First-principles data

ordered Cs2Te2.5Se0.5 in Cm, #8 by WC (remark: doubtful: it includes the strain energy of another functional's geometry) -> ΔHf -0.72 eV/atom
Zr-Au-Zn-Hg compound Zr8Au4Zn3Hg in Immm, #71 by PBEsol -> ΔHf -0.41 eV/atom
Pb3SnS4 (lead tin sulfide) in C2/m, #12 by SCAN+rVV10 (remark: doubtful: it includes the strain energy of another functional's geometry) -> ΔHf -0.57 eV/atom
Ca-Zn-In-Ga compound Ca3Zn9In2Ga in Fmm2, #42 by optB88-vdW (remark: doubtful: it includes the strain energy of another functional's geometry) -> ΔHf -0.29 eV/atom
Ag-Cu compound Ag6Cu in R-3, #148 by r²SCAN+SOC (remark: doubtful: it includes the strain energy of another functional's geometry) -> ΔHf 0.05 eV/atom
In2HfCl2Br4 in C2/m, #12 by PBEsol -> ΔHf -1.29 eV/atom
HfZrTiSnS8 in P2/m, #10 by rev-vdW-DF2 -> ΔHf -1.31 eV/atom
Ag2HgSiS3Te in Cm by vdW-DF3-opt1 (remark: doubtful: it includes the strain energy of another functional's geometry) -> ΔHf -0.29 eV/atom
ZrPtGa in P-62m by HSE06 (remark: doubtful: it includes the strain energy of another functional's geometry) -> ΔHf -1.15 eV/atom
Na2MoCl4F2 in C2/m, #12 by r2SCAN -> ΔHf -1.97 eV/atom
Pd-Au-Sn compound Pd4AuSn in C2/m, #12 by rev-vdW-DF2 (remark: doubtful: it includes the strain energy of another functional's geometry) -> ΔHf -0.24 eV/atom
In2Ga3PSb4 in R3m, #160 by HSE06 (remark: doubtful: it includes the strain energy of another functional's geometry) -> ΔHf -0.20 eV/atom
Ba2Cu3O5 (barium copper oxide) in Immm, #71 by PBEsol -> ΔHf -1.46 eV/atom
Hf-Ta-Ag compound HfTa5Ag2 in P-4m2, #115 by HSE06 (remark: doubtful: it includes the strain energy of another functional's geometry) -> ΔHf 0.26 eV/atom
BaMgCu in P4/nmm by r2SCAN -> ΔHf -0.01 eV/atom
Zr3TiTa6Si8 (zirconium titanium tantalum silicide) in P1, #1 by MACE-MPA-0 (machine-learned potential) -> ΔHf -0.77 eV/atom
InAl4GaTe3Se3 in Cm, #8 by PET-OMAD-S+D3(BJ) (machine-learned potential) -> ΔHf -0.38 eV/atom
Ta4WC5 (tantalum tungsten carbide) in I4/mmm, #139 by r2SCAN -> ΔHf -0.54 eV/atom
CaScHf2N4 (calcium scandium hafnium nitride) in Imma, #74 by r2SCAN -> ΔHf -1.94 eV/atom
Ti2NbCN2 in I4mm, #107 by r²SCAN+D3(BJ)-ATM -> ΔHf -1.48 eV/atom
InAlAsSb in Pmn2_1, #31 by LDA (remark: doubtful: it includes the strain energy of another functional's geometry) -> ΔHf -0.18 eV/atom
ordered CdS0.75Te0.25 in Cm, #8 by r2SCAN -> ΔHf -0.73 eV/atom
Na4Al2Sc2Te5Se3 in Cm by vdW-DF2 (remark: doubtful: it includes the strain energy of another functional's geometry) -> ΔHf -1.03 eV/atom
Cd5HgTe6 (cadmium mercury telluride) in C2, #5 by MACE-MPA-0 (machine-learned potential) -> ΔHf -0.44 eV/atom